First-principles data

When a neutral missing Se atom in copper magnesium tin selenide (#31) is calculated with r²SCAN, the total magnetic moment change ΔM upon vacancy formation is 0.00 μB.

We ran r²SCAN+rVV10 on a neutral missing Cu atom in AgCdCuSe3SiTe (#1) and found that its total magnetic moment change ΔM upon vacancy formation is 0.00 μB.

We ran HSE on a neutral missing O atom in B2LiO5Sc (#2) and found that its total magnetic moment change ΔM upon vacancy formation is 0.00 μB.

When a neutral Se vacancy in Sc2InSe (P63/mmc) is calculated with r²SCAN, the total magnetic moment change ΔM upon vacancy formation is 0.00 μB.

We ran r²SCAN+rVV10 on a neutral missing Te atom in BiSb2Te3 (#164) and found that its total magnetic moment change ΔM upon vacancy formation is 0.00 μB.

We ran r²SCAN+rVV10 on a neutral missing S atom in titanium trisulfide (#11) and found that its total magnetic moment change ΔM upon vacancy formation is 0.00 μB.

We ran r²SCAN on a neutral missing Cu atom in Cu2S2SnTe (#44) and found that its total magnetic moment change ΔM upon vacancy formation is 0.00 μB.

When a neutral missing Pt atom in PtRbSi (#64) is calculated with r²SCAN, the total magnetic moment change ΔM upon vacancy formation is 0.00 μB.

We ran r²SCAN+U on a neutral missing Si atom in natisite-type lithium vanadyl silicate and found that its total magnetic moment change ΔM upon vacancy formation is 0.00 μB.

We ran r²SCAN+U on a neutral missing W atom in inverse trirutile Cr2O6W and found that its total magnetic moment change ΔM upon vacancy formation is 0.00 μB.

When a neutral missing S atom in wurtzstannite Cu2GeHgS4 is calculated with HSE, the total magnetic moment change ΔM upon vacancy formation is 0.00 μB.

We ran r²SCAN on a neutral Cu vacancy in CeIrCu (Imma) and found that its total magnetic moment change ΔM upon vacancy formation is 0.06 μB.

When a neutral missing B atom in sinhalite (AlBMgO4) is calculated with r²SCAN+rVV10, the total magnetic moment change ΔM upon vacancy formation is 3 μB.

We ran r²SCAN on a neutral missing La atom in Ge2LaRh (#63) and found that its total magnetic moment change ΔM upon vacancy formation is 0.00 μB.

We ran r²SCAN+U on a neutral missing O atom in Ga2O4V (#74) and found that its total magnetic moment change ΔM upon vacancy formation is 0.00 μB.

When a neutral Ni vacancy in CaNiIr (Imma) is calculated with r²SCAN, the total magnetic moment change ΔM upon vacancy formation is 1.13 μB.